[derived from G0W0 from HSE06] Pr2SnSi2S8 in Cc (remark: 4f levels left out): widening of HSE06's gap by G0W0 = 0.72 eV
[r2SCAN+rVV10] Sc3AsTe3 in P21/m, #11: calculated band gap = 0.00 eV
[r²SCAN] AgCuZnGeTe4 in I-4, (110) surface: surface energy = 0.37 J/m2
[the RPA on formation and cohesion (on r2SCAN's orbitals)] Bi2In2Te5 in P-3m1, #164 (remark: from fcc In): formation energy by the RPA = -0.228 eV per atom